Computed values

Crystal & Case & Method & Remark & H binding energy at fixed charge state q = 0 (free-atom reference, positive = bound) [eV] & Binding energy with respect to free atomic hydrogen for a mid-gap Fermi level in 4H-SiC (positive means favourable) [eV] & Energy gain on capture of a neutral H atom from vacuum (Fermi level at the 4H-SiC conduction-band minimum, positive if exothermic) [eV] \\
\hline
N on C's site with added H near the interface of nitrided SiO2 on the polar faces of 4H-SiC & interface 1 of nitrided SiO$_2$ on Si-face 4H-SiC (0001), 3.8 Å into the 4H-SiC & r2SCAN meta-GGA & one site in one model; not checked against measurements & 2.30 & 0.69 & 1.99 \\